Simulation summary

Calculations on a neutral vacancy on the Mn sublattice (VMn) in Ti3MnRh2 [P4/mmm, #123] (24-atom cell, chemical potentials of the pure elements) with MACE-MPA-0 (machine-learned potential) yield a defect formation energy of 2.13 eV.
With PET-OMat-S (machine-learned potential), we obtain for a neutral vacancy on the Te sublattice (VTe) (site 1 of 3) in Cd5ZnSe3Te3 [P3m1, #156] (36-atom cell, chemical potentials of the pure elements) a defect formation energy of 2.21 eV.
Calculations on a neutral S vacancy in Ga2SeS [R-3m] (32-atom cell, from the pure elements) with DFT (LDA) (remark: doubtful: it includes the strain energy of another functional's geometry) yield a defect formation energy of 3.38 eV.
With DFT (r2SCAN), we obtain for a neutral vacancy on the N sublattice (VN) (next to 2 Ni) in Ca2CoNiN2 [Pmmm, #47] (24-atom cell, chemical potentials of the pure elements) a defect formation energy of 3.06 eV.